Calculated properties

InRuLa₂C (P4/mmm) | r²SCAN | compression modulus 92 GPa
C₁₃H₆F₅N (P1̄) | r²SCAN+rVV10 | energy above the convex hull 375 meV atom⁻¹ | cohesive energy of the solid 5.29 eV atom⁻¹ | ρ_calc 1.79 g/cm³
Cu₂Zr₂GeSiP₂ (P4̄m2) | r²SCAN | ε1 at 633 nm 8.0 | imaginary part of the relative permittivity at 633 nm 20
Cr₂MnTe₄ (Fdd2) | r²SCAN | shortest Cr–Te bond length 2.74 Å | shortest Mn–Te bond length 2.76 Å